Computed values

| formula | method | remark | activation barrier from the adsorbed reactant [eV] |
|---|---|---|---|
| the reaction NC(O)O* → CO2* + N* on Cu(111) | optB88-vdW//rev-vdW-DF2 | the same calculation in rev-vdW-DF2 missed its lab check | 0.49 |
| surface reaction Al(N(CH₃)₂)3I(ads) → Al(N(CH₃)₂)3(ads) + I(ads) on θ-CuAl₂(001) with Al termination | RPBE//rev-vdW-DF2 | - | 0.56 |